compound & symmetry & case & method & remark & top zone-centre optical mode [1/cm] \\
\hline
monoclinic RbC$_{2}$O$_{2}$ & C2/m & - & PBEsol & without LO-TO splitting & 1782 \\
hexagonal LaAuAs & P6$_{3}$/mmc & - & PBEsol & without LO-TO splitting & 199 \\
chalcopyrite ZnSnN2 & I-42d & at 2.5 GPa & HSE06 & without LO-TO splitting & 698 \\
trigonal Sn$_{2}$SiC & P3m1 & -1% uniaxial strain along [0001] & r2SCAN & without LO-TO splitting & 553 \\
trigonal HgAs$_{2}$ & P$\bar{3}$m1 & - & PBEsol & without LO-TO splitting & 233 \\
CaInGe & P63/mmc & - & PBEsol & without LO-TO splitting & 240 \\
rhombohedral HgHfBr$_{6}$ & R$\bar{3}$ & on the lattice of HgHfCl6 & r2SCAN & without LO-TO splitting & 233 \\
trigonal Ta$_{3}$V$_{3}$CN$_{2}$ & P3m1 & - & PBEsol & without LO-TO splitting & 677 \\
monoclinic BaSr$_{3}$Mg$_{2}$Sb$_{4}$ & Cm & - & PBEsol & without LO-TO splitting & 250 \\
tetragonal Fe$_{2}$CoGe & P4/mmm & +1% biaxial strain in the (100) plane, other dimensions held & PET-OMat-S (machine-learned potential) & without LO-TO splitting & 264 \\
rhombohedral CaLuSeS & R3m & - & optB88-vdW & without LO-TO splitting & 278 \\
cubic rhodium silicide & P2$_{1}$3 & - & r2SCAN & without LO-TO splitting & 359 \\
F₆NaRb₂Rh & #225 & - & optB88-vdW & without LO-TO splitting & 533 \\
trigonal GePb$_{2}$Te$_{3}$ & P$\bar{3}$m1 & at 4 GPa & HSE06 & without LO-TO splitting & 157 \\
cubic lutetium pyrosilicate & Fd$\bar{3}$m & - & r2SCAN & without LO-TO splitting & 808 \\
tetragonal Cs$_{2}$MoOBr$_{5}$ & I4mm & on the lattice of Cs2MoOCl5 & CHGNet 0.3.0 (machine-learned potential) & without LO-TO splitting & 864 \\
Ca3NSb & Pm-3m & at 3 GPa & PBEsol & without LO-TO splitting & 346 \\
tetragonal SiGe$_{3}$O$_{8}$ & P$\bar{4}$ & -2.4% biaxial strain in the (001) plane & rigid-ion Morse (force field) & without LO-TO splitting & 1118 \\
In5Al & C2/m & - & PBEsol & without LO-TO splitting & 136 \\
orthorhombic Zr$_{4}$CN & Cmmm & - & HSE06 & without LO-TO splitting & 613 \\
BaInGaTe4 & P-42m & - & PBEsol & without LO-TO splitting & 211 \\
tetragonal SrCu$_{2}$O$_{2}$ & I4$_{1}$/amd & +1.6% uniaxial strain along [110], other dimensions held & PBEsol & without LO-TO splitting & 602 \\
Hf3Ni2Cu & P4/mmm & - & SevenNet-l3i5 (machine-learned potential) & without LO-TO splitting & 145 \\
monoclinic Ni$_{8}$AgAu & P2/m & - & SevenNet-l3i5 (machine-learned potential) & without LO-TO splitting & 295 \\
orthorhombic MoRu & Pmma & - & PET-OMAD-S (machine-learned potential) & without LO-TO splitting & 230 \\
monoclinic barium tritelluride & C2/m & - & LDA & without LO-TO splitting & 129 \\
hexagonal RbAgTe & P$\bar{6}$m2 & - & PET-MAD-S 1.6 (machine-learned potential) & without LO-TO splitting & 134 \\
rhombohedral Ba$_{2}$LaTaO$_{6}$ & R$\bar{3}$ & -3% biaxial strain in the (0001) plane, other dimensions held & PBEsol & without LO-TO splitting & 834 \\
tetragonal VNb$_{2}$ & I4/mmm & - & PBEsol & without LO-TO splitting & 205 \\
tetragonal Cu$_{3}$InAl$_{2}$ & P4/mmm & - & PET-OMat-S (machine-learned potential) & without LO-TO splitting & 279 \\
tetragonal Ga$_{4}$C$_{2}$SSe & I$\bar{4}$ & - & PBEsol & without LO-TO splitting & 695 \\
Sn2TiO4 & P-3m1 & - & HSE06 & without LO-TO splitting & 730 \\